Calculated properties

## Nb2CS2 (R-3m), +1.6% uniaxial strain along [11-20], other dimensions held
mBEEF results
density of states within about 0.2 eV of the Fermi energy: 0.316 states/eV per atom